Calculations on a (110)-oriented surface of Sc-Au-Zn compound ScAu2Zn (Fm-3m, cubic) (4.6-Å-thick slab) with r²SCAN+D3(BJ)-ATM yield a surface energy γ of 1.25 J/m^2.
Calculations on a (0001)-oriented surface of Ti-Ta-Nb compound TiTa6Nb2 (P-3m1, trigonal) (17.0-Å-thick slab) with r²SCAN yield a surface energy γ of 2.76 J/m^2.
With r²SCAN+SOC, we obtain for the (010) surface of ZrMoSi (Pnma) (3.5 Å film) a surface energy γ of 2.41 J/m^2.
Calculations on the (100) surface of MnBiS2Br (C2/m) (18.7 Å film) with r²SCAN+rVV10 (remark: not the ground state; doubtful: it includes the strain energy of another functional's geometry) yield a surface energy γ of 0.54 J/m^2.
Calculations on the (100) surface of IrSi (P21/c) (16.8 Å film) with PBEsol yield a surface energy γ of 1.86 J/m^2.
Calculations on a (100)-oriented surface of Ta-Ga-Al compound TaGa2Al (I4/mmm, tetragonal) (3.8-Å-thick slab) with r²SCAN yield a surface energy γ of 1.83 J/m^2.
With PBEsol, we obtain for a (100)-oriented surface of Sr-In-Bi compound Sr2In3Bi2 (C2/m, monoclinic) (16.8-Å-thick slab) a surface energy γ of 0.44 J/m^2.
Calculations on a (10-10)-oriented surface of Mn2Co3Ge (manganese cobalt germanide) (P-3m1, trigonal) (3.5-Å-thick slab) with HSE06 (remark: doubtful: it includes the strain energy of another functional's geometry) yield a surface energy γ of 1.66 J/m^2.
Calculations on the (100) surface of Cs2PdHgCl6 (I4/mmm) (14.8 Å film) with r²SCAN+SOC (remark: doubtful: it includes the strain energy of another functional's geometry) yield a surface energy γ of 0.18 J/m^2.
With WC, we obtain for an ordered MgS0.5Te0.5(11-20) slab (R3m, rhombohedral) (10.6-Å-thick slab) (remark: doubtful: it includes the strain energy of another functional's geometry) a surface energy γ of 0.41 J/m^2.
With r²SCAN, we obtain for the (11-20) surface of Ir2CoPt (R3m) (4.0 Å film) a surface energy γ of 2.58 J/m^2.
With HSE06, we obtain for the (11-20) surface of Y2AsSb (P63/mmc) (10.4 Å film) (remark: doubtful: it includes the strain energy of another functional's geometry) a surface energy γ of 1.17 J/m^2.
With r²SCAN, we obtain for a triclinic TlSbS2(100) slab (8.6-Å-thick slab) a surface energy γ of 0.26 J/m^2.
With r²SCAN+D3(BJ), we obtain for a (10-10)-oriented surface of Zn-Al compound Zn2Al7 (P-31m, trigonal) (4.2-Å-thick slab) a surface energy γ of 1.22 J/m^2.
Calculations on a (100)-oriented surface of Nb2WTiO8 (niobium tungsten titanium oxide) (Cmmm, orthorhombic) (10.2-Å-thick slab) with HSEsol (remark: doubtful: it includes the strain energy of another functional's geometry) yield a surface energy γ of 1.08 J/m^2.
Calculations on the (110) surface of Ti2MoAu (Fm-3m) (6.7 Å film) with EAM (force field) yield a surface energy γ of 1.33 J/m^2.